DFT results

1. delta′-Ti2N (I41/amd): DFT-r2SCAN superconducting temperature at other mu star (0.10) 0.34 K, superconducting temperature at other mu star (0.16) 0.00 K